Calculated properties

formula  symmetry  method  formation energy [eV/atom]
RbPdO6Br  No. 149  LDA  -0.63